Compound, Symmetry, Theory, Average volume per atom [Å³/atom]
HfGe3S2Se6, "Pm, #6", BEEF-vdW, 26.0
Li2CuPS4, I-4, SCAN+rVV10, 18.2